First-principles data

crystal & case & functional & remark & result \\
\hline
Ru adatom on freestanding h-BN (monolayer) with a four-atom pore, made by removing one N and its three neighbours, with all 6 rim atoms replaced by O & - & HSE06+rVV10 on r2SCAN+rVV10 geometries & not checked against measurements; the top is a crossing of two electronic states; assumes that the spin changes freely & energy barrier for passing through the monolayer from the landing site 0.79 eV \\
free pair of neutral oxygen and barium atoms & lowest electronic state found, relative to the separate atoms & scalar-relativistic CCSD(T) & not checked against measurements & interaction energy ΔE$_{int}$ at 0.5 Å 872.6 eV; interaction energy ΔE$_{int}$ at 0.6 Å 499.8 eV; interaction energy ΔE$_{int}$ at 0.7 Å 305.9 eV; interaction energy ΔE$_{int}$ at 0.8 Å 190.7 eV; interaction energy ΔE$_{int}$ at 0.9 Å 115.3 eV; interaction energy ΔE$_{int}$ at 1 Å 67.15 eV \\
gas-phase dissociative ionization e⁻ + SiF(OMe)2 → SiF(OMe)⁺ + OCH3 + 2 e⁻ & - & B2GP-PLYP-D3(BJ)//ωB97X-D3(BJ) & not checked against measurements & 0 K thermochemical threshold energy 12.24 eV \\
clean copper (111) surface & RuO4 adsorbed on a full inhibitor layer of hexanethiol (bound by HexSH → C6H13S* + ½ H2; 6.1 per nm²), 1.48 nm² cell, gas at 10 Pa & transition-state theory on optB88-vdW//r2SCAN+rVV10 & not checked against measurements; the adsorbed precursor has a lower state, perhaps behind a barrier; with estimated vibrations & log10 θ$_{mol}$,eq (fractional, non-reactive) at 250 °C -4.7 \\
pristine (100) surface of TiN & reaction [C5H4N]* + RuCp2 → C5H5* + [C5H4N]Ru(C5H5)* (RuCp2 = bis(cyclopentadienyl)ruthenium) at a full inhibitor layer of pyridine (bound by pyridine → C5H4N* + ½ H2; 4.5 per nm²), less one molecule per cell,, 1.78 nm² cell, gas at 10 Pa & transition-state theory on optB88-vdW//r2SCAN+rVV10 & not checked against measurements; a structure isn't fully relaxed; from a constrained structure, not a true saddle; the final products' energy is unknown; with estimated vibrations & lg(r$_{net}$ / s⁻¹) per site, competing pathways excluded, T = 150 °C -69.3; lg(r$_{net}$ / s⁻¹) per site, competing pathways excluded, T = 250 °C -56.0; lg(r$_{net}$ / s⁻¹) per site, competing pathways excluded, T = 350 °C -47.0 \\
Rh adatom on freestanding 1H-MoS$_2$ (monolayer, ε = 4% biaxial tension) with one S vacancy on each side, nearest to each other & - & HSE06+rVV10 on r2SCAN+rVV10 geometries & the same calculation in r2SCAN+rVV10 missed its lab check; may not be converged & transition-state energy for penetration relative to the free atom -4.73 eV; ΔE$_{TS}$ for passing through the sheet (ref. adatom on pristine sheet) -1.88 eV \\
the gas-phase reaction Ge(iBu)Cl3 → GeHCl3 + Me2C=CH2 & - & transition-state theory on PBE0-D3(BJ) & not checked against measurements & log10 k$_{uni}$ (s⁻¹) in the high-pressure limit at 200 °C -19.7; log10 k$_{uni}$ (s⁻¹) in the high-pressure limit at 300 °C -14.0; log10 k$_{uni}$ (s⁻¹) in the high-pressure limit at 400 °C -9.9 \\
the gas-phase ion-pair formation e⁻ + InFBr → InF⁺ + Br⁻ + e⁻ & - & ωB97M-V//ωB97X-D3(BJ) & not checked against measurements & 0 K thermochemical threshold energy 7.97 eV \\